When sulfur substituting for oxygen in α-quartz silica (space group P3$_2$21) (minimum-energy configuration at every charge state) is calculated with DD-r2SCAN (remark: not checked against measurements), the V$_{rel}$ (q = +1, E$_F$ = VBM) is 12.9 Å3 and the relaxation volume at charge +1, Fermi level at the bottom of the conduction band is 33.6 Å3.

When an N atom (in C8H25N4Ti, which has no bond to the surface; bonded to 2 C and Ti; one of 3 alike) of reacted Ti(NMe2)4 (turned into C8H25N4Ti (with H from the slab, with no bond to the surface)) on H-covered Ru(0001) (θ = 1 ML, fcc sites) (coverage 0.99 × 10¹⁴ cm⁻²) is calculated with r2SCAN ΔSCF on r2SCAN+rVV10 geometries (remark: not checked against measurements; other products may be lower), the initial-state part of the N 1s shift (relative to N bonded to 2 C and Ti in gaseous Ti(NMe2)4, after adding the adsorbate-free surface's work function) is 2.96 eV.

When an O atom (bonded to 3 In at 2.03 to 2.10 Å) in In-Ga-Zn oxide (amorphous, 4:2:3 metal atomic ratio) (pristine structure from quench run 4) is calculated with r2SCAN with semicore states (remark: such values missed their lab check; a learned potential made the glass), the ¹⁷O quadrupolar coupling constant C_Q is 5.24 MHz.

When the gas-phase dissociation TiCl(NH3) → Ti(NH3) + Cl is calculated with PBE0-D3(BJ)//ωB97X-D3(BJ) (remark: not checked against measurements; a ground state's spin is unsure), the energy required to break the bond at T = 0 K is 5.03 eV.

When a Ga atom (neighbours O at 1.79, 1.84, 1.87 and 1.89 Å; nearest metal Zn at 2.90 Å; 4.47 Å from the defect) at an O vacancy (charge +1; the missing O was bonded to 1 Ga and 2 Zn; nearest metals Ga at 1.8 Å, Zn at 2.1 Å, Zn at 2.1 Å, Zn at 3.2 Å and Zn at 3.5 Å) in amorphous InGaZnO$_4$ generated with a cooling rate of 3 K/ps is calculated with HSE06 on r2SCAN geometries (remark: not checked against measurements; a learned potential made the glass; this method's Ga and In couplings were 30 to 70% too small in two measured radicals; the isotropic part lacks core polarization; this form is never the stable one in HSE06), the isotropic component of the ⁶⁹Ga hyperfine coupling tensor is 62.7 MHz, the smallest-magnitude principal component of the ⁶⁹Ga HFC tensor is 59.5 MHz, the ⁶⁹Ga HFC tensor principal value of intermediate magnitude is 59.7 MHz and the gallium-69 principal hyperfine parameter A of largest magnitude is 69.1 MHz.

We ran ωB97M-V//r2SCAN+rVV10 on SiH(NMe2)3 adsorbed on Si(100)-(2×1), with one NH2 and one H on each dimer, and every NH2 on the same side of the row (coverage 0.85 per nm², intact) (remark: not checked against measurements) and found that its binding energy to the surface (negative if bound) is -0.74 eV.

When CO$_2$/Mo(110) is calculated with rev-vdW-DF2 (remark: this method missed its lab check on binding energies), the harmonic-oscillator adsorption free energy at 10 Pa, 200 °C is -0.37 eV, the harmonic-oscillator adsorption free energy at 10 Pa, 300 °C is -0.12 eV and the harmonic-oscillator adsorption free energy at 10 Pa, 400 °C is 0.13 eV.

We ran HSE06 (partly with r2SCAN force constants) + T-matrix and Boltzmann transport on scandium substituting for gallium in GaN (gallium nitride) (direction-averaged, at a neutral defect density of 1e20 cm^-3) (remark: the same calculation in r2SCAN missed its lab check; from a small supercell, whose images affect the defect strongly) and found that its lattice thermal conductivity κ$_L$ at room temperature for a boundary mean free path of 20 nm is 19.7 W/m-K, its lattice thermal conductivity κ$_L$ at room temperature for a boundary mean free path of 100 nm is 50.9 W/m-K and its lattice thermal conductivity κ$_L$ at room temperature for a boundary mean free path of 1000 nm is 106 W/m-K.

When Ti(NH$_2$)F$_2$* → Ti(NH$_2$)F* + F* on N/Ti-terminated TiN(100) is calculated with RPBE//rev-vdW-DF2 (remark: this method puts whole depositions too far uphill), the reaction energy relative to isolated adsorbed species, without coadsorbate interactions is 0.53 eV.

We ran HSE06 on a Si dangling bond (backed by three Si, a model of the Pb1 centre) with added Cl near the interface of Si$_4$O$_5$N$_2$ layer on Si(001) (z = 1.1 Å into Si, with z = 0 at interface 2) (remark: one site in one model; the site was built around H, so may be tight; a lower structure may be missing; not checked against measurements) and found that its passivation reaction energy ΔE$_r$ (products minus reactants, Cl$_2$ molecules as the atom reservoir, E$_F$ at mid-gap of Si) is -1.26 eV and its passivation energy with HCl, releasing 1/2 H$_2$ (negative if exothermic, Fermi level at Si midgap) is -0.28 eV.

We ran PBEsol ΔSCF on r2SCAN geometries on an O atom (bonded to 3 Hf at 2.11 to 2.25 Å and 2 Ru at 2.22 to 2.42 Å; 1.9 Å into the amorphous HfO2 from the electrode's outer plane) in a stack of amorphous HfO$_2$ sandwiched between two Ru(0001) electrodes (remark: atoms' shifts narrowly missed their lab check; one small model of the interface; the stack has a lower, rebuilt form; the shift's zero is unsure by a few tenths of an eV) and found that its O 1s XPS chemical shift referenced to the average binding energy of amorphous HfO$_2$ sites 3 to 5.5 Å from the metal is 0.58 eV, its O 1s core-level shift in the initial-state approximation with respect to the mean line in the amorphous HfO$_2$ between 3 and 5.5 Å from the metal is 1.29 eV and its screening contribution to the O 1s binding energy shift relative to the average at 3–5.5 Å from the metal in amorphous HfO$_2$ is -0.71 eV.

When the HF-promoted aqueous hydrolysis of SiCl$_3$-Cl at the Si-Cl bond (microsolvated by 3 extra waters, 1 mol/L etchant, associative route) is calculated with DLPNO-CCSD(T)/CBS//B3LYP-D4 plus ωB97M-V/SMD solvation (remark: this method missed its lab check), the reactant-complex free energy at 25 °C, referenced to the free reactants is 38.0 kJ/mol, the G$_{rel}$ of the Si–F bond-forming, H-transfer transition state TS1 (25 °C, zero at separated reactants) is 64.5 kJ/mol, the Gibbs energy change from the separated reactants to the first intermediate (adduct) at 25 °C is 9.2 kJ/mol, the Gibbs free energy of TS2 (Si–O bond formation) relative to the separated reactants at 25 °C is 27.3 kJ/mol, the relative free energy at 25 °C of the adduct formed as the second intermediate, with the sum of the isolated reactants set to zero is 9.9 kJ/mol and the G$_{rel}$ of TS3 (breaking Si···F bond, 2 H transfers, zero at separated reactants, 25 °C) is 68.9 kJ/mol.

When a Ga atom (with a share of the trapped electrons; neighbours O at 1.90, 1.92 and 1.99 Å; nearest metal Ga at 2.48 Å; 3.2 Å from the defect) at interstitial H (charge -1; as a hydroxyl; nearest metals Ga at 2.6 Å, Zn at 2.7 Å, Ga at 3.1 Å, Ga at 3.2 Å and Ga at 3.3 Å) in amorphous gallium zinc oxide with an atomic Ga:Zn ratio of 5:1 is calculated with r2SCAN (remark: a learned potential made the glass; metals trap two of the electrons, and in HSE06 such forms are almost never as stable as charge +1; includes a lasting rearrangement of the glass), the number of s electrons gained within the atom's sphere on introducing the defect is 0.10.

We ran rev-vdW-DF2 on Al(acac)Cl adsorbed on Al/Sc-terminated Al3Sc(111) (acac: acetylacetonate) (remark: some starts fell apart, so it may be short-lived) and found that its Bader charge on the adsorbate (net) is -0.56 e, its work-function difference between the surface with and without the adsorbate, one adsorbate per 1.16 nm² is -0.49 eV and its highest adsorbate normal-mode frequency (harmonic approximation) is 3072 cm⁻¹.

We ran harmonic transition-state theory on optB88-vdW//rev-vdW-DF2 on the Langmuir–Hinshelwood step cyclo[C(CHCH$_3$)CHCHCHCH](a) + O(a) → cyclo[C(CHCH$_2$)CHCHCHCH](a) + OH(a) over Co(0001) (remark: the same calculation in rev-vdW-DF2 missed its lab check on barriers) and found that its log10(k$_f$/s⁻¹) at 200 °C, per site at unit coverages is 2.1, its log10(k$_f$/s⁻¹) at 300 °C, per site at unit coverages is 4.0, its log10(k$_f$/s⁻¹) at 400 °C, per site at unit coverages is 5.3 and its common logarithm of the rate constant of the back reaction in s⁻¹ per site, at 300 °C and unit coverages is 4.7.

We ran HSE06 on a complex of interstitial lithium and aluminum substituting for hafnium in monoclinic hafnium oxide (minimum-energy configuration at every charge state) (remark: the supercell may bias an open shell's anisotropy; not checked against measurements) and found that its lowest principal value of the force dipole tensor at defect charge q = +1, Fermi level at the top of the valence band (positive when it dilates the crystal) is -6.9 eV, its P$_2$ (principal elastic dipole components ordered P$_1$ ≤ P$_2$ ≤ P$_3$, positive = expansive), q = +1, E$_F$ = E$_{VBM}$ is -2.7 eV and its highest elastic dipole principal value for the defect with charge +1, Fermi level at the top of the valence band (expansion positive) is 3.3 eV.

We ran r2SCAN on a complex of interstitial carbon and boron substituting for silicon in 4H-silicon carbide (4H phase, q = +1, Si lattice site with 4 Si–C distances of 1.88–1.89 Å) (remark: such values missed their lab check) and found that its initial-state C 1s core-level shift ΔE$_B$ with respect to the perfect crystal for the atom at 0.7 Å from the defect centre is 2.83 eV, its initial-state C 1s core-level shift ΔE$_B$ with respect to the perfect crystal for the atom at 1.8 Å from the defect centre is 1.60 eV, its mean C 1s BE shift vs. defect-free bulk in the initial-state approximation (2 atoms 1.9 Å from the defect centre, lower-valued of 2 groups at this distance) is 0.62 eV, its initial-state C 1s core-level shift (CLS, binding-energy scale) from pristine bulk for one atom in the shell 1.9 Å from the defect center, higher in value of the shell's 2 site classes is 1.58 eV, its initial-state C 1s core-level shift ΔE$_B$ with respect to the perfect crystal for the atom at 3.1 Å from the defect centre is 0.42 eV and its initial-state C 1s core-level shift ΔE$_B$ with respect to the perfect crystal for the atom at 3.7 Å from the defect centre is 0.26 eV.

When a short-circuited capacitor of tetragonal P4mm KNbO$_3$(001) with TiN(001) electrodes (17 cation planes thick, ending in NbO2, rock-salt TiN strained to fit the film, abrupt single-domain model, at the interface that the polarization points toward) is calculated with r2SCAN+rVV10 (remark: not checked against measurements; the electrode is strained by up to 6.0%), the surface density of contacts between the film's O and the electrode's Ti is 12.7 per nm², the minimum distance between O in the film and Ti in the electrode is 2.06 Å, the average O–Ti contact length (O in the film, Ti in the electrode) is 2.06 Å, the surface density of contacts between the film's Nb and the electrode's N is 6.3 per nm², the minimum distance between Nb in the film and N in the electrode is 2.19 Å and the average Nb–N contact length (Nb in the film, N in the electrode) is 2.19 Å.

When the gas-phase dissociative electron attachment e⁻ + GeI3 → GeI2⁻ + I is calculated with ωB97M-V//ωB97X-D3(BJ) (remark: not checked against measurements), the thermochemical threshold at 0 K is -0.95 eV.

We ran rev-vdW-DF2//r2SCAN+rVV10 on the reaction N-H* + WF6 → N-WF5* + HF at a full inhibitor layer of acetic acid (bound by AcOH + NH2* → C2H3O2* + NH3; 4.3 per nm²), less one molecule per cell, on a-Si$_3$N$_4$ surface bearing 4.3 NH$_2$ groups and 4.3 NH groups per nm² (1.16 nm² supercell) (remark: not checked against measurements; its edge-sharing tetrahedra may be unusually reactive; one patch of a glass that a learned potential made; the slab has a lower form) and found that its apparent barrier (transition state vs. separated reactants) is 0.68 eV, its barrier height measured from the adsorbed state is 1.16 eV, its increase in TS energy caused by the inhibitor, relative to the uninhibited surface, each at its best site is 1.00 eV, its ΔE$_{rxn}$ (separated reactants → adsorbed products) is -0.67 eV and its energy of the separated products relative to the separated reactants is -0.06 eV.

When wurtzite-type Al$_{0.75}$Sc$_{0.25}$N with gallium substituted on 8.33% of the cation sites ((0001)-oriented film at +2% epitaxial strain, biaxial, one Al$_{32}$Sc$_{12}$Ga$_4$N$_{48}$ special quasirandom structure, uniform switching through the hexagonal layered (h-BN-type) phase) is calculated with LDA, the P$_s$ = ΔP/2 along the c axis is 104.3 μC/cm².

When interstitial copper (Cu$_{i}$) diffusion in Ti$_3$SiC$_2$ (titanium silicon carbide) (space group P6$_3$/mmc) is calculated with r2SCAN (remark: not checked against measurements), the barrier to migration parallel to the (001) plane is 0.38 eV, the upper bound on the migration barrier for three-dimensional diffusion is 6.86 eV and the highest saddle-point energy along the Cu diffusion path relative to bulk Cu is 1.05 eV.

We ran HSE06 on N on O's site in amorphous In2O3 (at an O site originally bonded to In at 2.06 Å, In at 2.08 Å, In at 2.19 Å, In at 2.24 Å) (remark: a learned potential made the glass; not checked against measurements, and a related check on crystals missed; one site in one model) and found that its (−/+) level relative to the valence band maximum is 1.58 eV.

When LiPdGa2 (space group Fm-3m) is calculated with RPBE + Boltzmann transport with electron-phonon scattering (remark: the same calculation in r2SCAN missed its lab check), the ρ$_{ph}$(295 K) is 13.3 μΩ·cm and the electron mean free path λ at 295 K, from the ρλ product and the phonon-limited resistivity is 7.71 nm.